DFT results

Compound	Space group	System	Theory	Remark	Result
hexagonal Al2SeS	P-6m2, No. 187	-2.25% (0001) biaxial strain	PBE+D3(BJ)	-	energy relative to the unstrained cell 9.372 meV/atom; mean in-plane stress, positive in tension -3.005 GPa
trigonal lanthanum yttrium oxide	P3m1, No. 156	-1.5% (10-10) biaxial strain	DFT-PBE	-	energy relative to the unstrained cell 1.904 meV/atom; mean in-plane stress, positive in tension -1.329 GPa
tetragonal tantalum digermanide	I4/mmm, No. 139	+2% strain applied along the [100] axis	PET-OMat-S (machine-learned potential)	-	energy relative to the unstrained cell 2.331 meV/atom; uniaxial stress, positive in tension 2.254 GPa
rhombohedral Al4YN5	R-3m, No. 166	+2% biaxial strain in (10-10), no Poisson relaxation	PET-MAD-S 1.6+D3(BJ) (machine-learned potential)	-	energy relative to the unstrained cell 13.18 meV/atom; mean in-plane stress, positive in tension 10.77 GPa
orthorhombic GeSi2O6	C222, No. 21	+1.6% strain applied along the [001] axis	vdW-DF-cx	-	energy relative to the unstrained cell 0.786 meV/atom; uniaxial stress, positive in tension 1.093 GPa
cubic NaTaO3	Pm-3m	-1.5% uniaxial strain along [001]	SevenNet-0+D3(BJ) (machine-learned potential)	-	energy relative to the unstrained cell 3.785 meV/atom; uniaxial stress, positive in tension -6.636 GPa
SbIn2Bi3	P-6m2	-1.5% biaxial strain in the (10-10) plane	DFT-PBE	doubtful	energy relative to the unstrained cell 0.650 meV/atom
tetragonal NiAg	P4/mmm, No. 123	-2.4% strain applied along the [001] axis	CHGNet 0.3.0 (machine-learned potential)	-	energy relative to the unstrained cell 2.055 meV/atom; uniaxial stress, positive in tension -1.835 GPa
In3GaSe4	P3m1	-1% uniaxial strain along [1-100]	MACE-MPA-0+D3(BJ) (machine-learned potential)	-	energy relative to the unstrained cell 0.541 meV/atom; uniaxial stress, positive in tension -0.597 GPa
trigonal In6SbAs5	P3m1, No. 156	-1% strain applied along the [0001] axis	DFT-PBE	-	energy relative to the unstrained cell 0.801 meV/atom; uniaxial stress, positive in tension -0.795 GPa
monoclinic Cd4Mg3SeTe6	Cm, No. 8	+2% (001) biaxial strain	DFT-PBEsol	-	energy relative to the unstrained cell 3.695 meV/atom; mean in-plane stress, positive in tension 0.947 GPa
trigonal Sn2K2AsSb	P3m1, No. 156	-1% strain applied along the [1-100] axis	DFT-PBE	-	energy relative to the unstrained cell 0.438 meV/atom; uniaxial stress, positive in tension -0.390 GPa